With r²SCAN, we obtain for orthorhombic Al6PtPd2 (Immm, no. 71) a ΔR between polarizations at 532 nm of 1 points.
With GGA-PBEsol, we obtain for trigonal Al6Pt2Pd (P-3m1, no. 164) (wavelength: 532, thickness: 10) a ΔR between polarizations at 532 nm of 1 points.